Simulation summary

## beryllium-doped Si$_{3}$Ge (P-4m2) containing 7.5×10²⁰ cm⁻³ of substitutional Be_Si (2.08% of that sublattice), ordered-alloy crystal, periodically repeated neutral dopant, C2v site next to 2 Si and 2 Ge, fixed undoped r2SCAN cell, no spin–orbit coupling
HSE06 on r2SCAN geometries results
remark: not checked against measurements; another form is close in energy, and other methods may prefer it
Fermi level position below the valence band maximum of the undoped host at the same hole concentration with a jellium background: 0.446 eV

## AlSb (F-43m) with Si on 6.25% of the Sb sites (1.1×10²¹ cm⁻³), periodic array of neutral dopants, at the undoped r2SCAN+rVV10 lattice, no spin-orbit coupling
HSE06 on r2SCAN geometries results
remark: not checked against measurements
valence band maximum minus Fermi energy for the pristine crystal with an equal number of holes in the rigid-band picture: 0.277 eV
rigid-band density of states at the Fermi level of the undoped host at the same hole concentration: 6.1e+21 per eV per cm³

## bulk AlSb (F-43m) in which Zn substitutes for 6.25% of the Al (N_Zn = 1.1×10²¹ cm⁻³), neutral dopants in a periodic supercell, lattice constants fixed at the undoped r2SCAN+rVV10 values, without SOC
TASK on r2SCAN geometries results
remark: not checked against measurements
hole Fermi energy measured down from the top of the valence band: 0.263 eV
distance of the Fermi level below the bottom of the conduction band: 2.286 eV

## BAs (F-43m) with C on 6.25% of the As sites (2.3×10²¹ cm⁻³), periodic array of neutral dopants, at the undoped r2SCAN lattice, no spin-orbit coupling
LAK on r2SCAN geometries results
remark: not checked against measurements
hole Fermi energy measured down from the top of the valence band: 0.566 eV
distance of the Fermi level below the bottom of the conduction band: 2.279 eV

## BP (F-43m) with Si on 6.25% of the P sites (2.7×10²¹ cm⁻³), periodic array of neutral dopants, at the undoped r2SCAN lattice, no spin-orbit coupling
HSE06 on r2SCAN geometries results
remark: not checked against measurements; the Fermi level is uncertain
hole Fermi energy measured down from the top of the valence band: 0.511 eV
distance of the Fermi level below the bottom of the conduction band: 2.244 eV

## Si3Ge (P-4m2) with Tl on 1.04% of the Si sites (3.8×10²⁰ cm⁻³), ordered alloy, periodic array of neutral dopants, site beside 2 Si and 2 Ge, at the undoped r2SCAN lattice, site symmetry mm2, no spin-orbit coupling
TASK on r2SCAN geometries results
remark: not checked against measurements; another form is close in energy, and other methods may prefer it
hole Fermi energy measured down from the top of the valence band: 0.175 eV
distance of the Fermi level below the bottom of the conduction band: 0.787 eV

## BP (space group F-43m) doped with 6.7×10²⁰ cm⁻³ Si occupying 1.56% of the P sublattice, neutral dopants on a regular lattice, r2SCAN cell of the dopant-free crystal, SOC off
LAK on r2SCAN geometries results
remark: not checked against measurements
Fermi level position below the valence band maximum of the undoped host at the same hole concentration with a jellium background: 0.231 eV

## bulk AlP (F-43m) in which Zn substitutes for 6.25% of the Al (N_Zn = 1.5×10²¹ cm⁻³), neutral dopants on a regular lattice, r2SCAN cell of the dopant-free crystal, SOC off
HSE06 on r2SCAN geometries results
remark: not checked against measurements
valence band maximum minus Fermi energy for the pristine crystal with an equal number of holes in the rigid-band picture: 0.216 eV
rigid-band density of states at the Fermi level of the undoped host at the same hole concentration: 1e+22 per eV per cm³

## gallium-doped Si$_{3}$Ge (P-4m2) containing 1.9×10²⁰ cm⁻³ of substitutional Ga_Si (0.521% of that sublattice), ordered-alloy crystal, periodically repeated neutral dopant, C2v site next to 2 Si and 2 Ge, fixed undoped r2SCAN cell, no spin–orbit coupling
LAK on r2SCAN geometries results
remark: not checked against measurements; another form is close in energy, and other methods may prefer it
valence band maximum minus Fermi energy for the pristine crystal with an equal number of holes in the rigid-band picture: 0.120 eV
rigid-band density of states at the Fermi level of the undoped host at the same hole concentration: 2.6e+21 per eV per cm³

## AlP (F-43m) with Zn on 1.56% of the Al sites (3.8×10²⁰ cm⁻³), periodic array of neutral dopants, at the undoped r2SCAN lattice, no spin-orbit coupling
r2SCAN meta-GGA results
remark: not checked against measurements
Fermi level position below the valence band maximum of the undoped host at the same hole concentration with a jellium background: 0.080 eV

## GaSb (space group F-43m) doped with 2.7×10²⁰ cm⁻³ Cd occupying 1.56% of the Ga sublattice, neutral dopants in a periodic supercell, lattice constants fixed at the undoped r2SCAN+rVV10 values, without SOC
TASK on r2SCAN geometries results
remark: not checked against measurements
Fermi level position below the valence band maximum of the undoped host at the same hole concentration with a jellium background: 0.175 eV

## AlAs (space group F-43m) doped with 6.8×10²⁰ cm⁻³ Be occupying 3.12% of the Al sublattice, neutral dopants on a regular lattice, r2SCAN cell of the dopant-free crystal, SOC off
LAK on r2SCAN geometries results
remark: not checked against measurements
Fermi level position below the valence band maximum of the undoped host at the same hole concentration with a jellium background: 0.146 eV

## InP (space group F-43m) doped with 6.1×10²⁰ cm⁻³ Ca occupying 3.12% of the In sublattice, neutral dopants in a periodic supercell, lattice constants fixed at the undoped r2SCAN+rVV10 values, without SOC
r2SCAN meta-GGA results
remark: not checked against measurements
hole Fermi energy measured down from the top of the valence band: 0.146 eV
distance of the Fermi level below the bottom of the conduction band: 1.280 eV

## Si3Ge (P-4m2) with Be on 6.25% of the Ge sites (7.5×10²⁰ cm⁻³), ordered alloy, periodic array of neutral dopants, at the undoped r2SCAN lattice, no spin-orbit coupling
r2SCAN meta-GGA results
remark: not checked against measurements
hole Fermi energy measured down from the top of the valence band: 0.408 eV
distance of the Fermi level below the bottom of the conduction band: 0.898 eV

## GaSb (space group F-43m) doped with 5.5×10²⁰ cm⁻³ Mg occupying 3.12% of the Ga sublattice, neutral dopants in a periodic supercell, lattice constants fixed at the undoped r2SCAN+rVV10 values, without SOC
r2SCAN meta-GGA results
remark: not checked against measurements
Fermi level position below the valence band maximum of the undoped host at the same hole concentration with a jellium background: 0.253 eV

## bulk GaSb (F-43m) in which Be substitutes for 6.25% of the Ga (N_Be = 1.1×10²¹ cm⁻³), neutral dopants in a periodic supercell, lattice constants fixed at the undoped r2SCAN+rVV10 values, without SOC
LAK on r2SCAN geometries results
remark: not checked against measurements
Fermi level position below the valence band maximum of the undoped host at the same hole concentration with a jellium background: 0.387 eV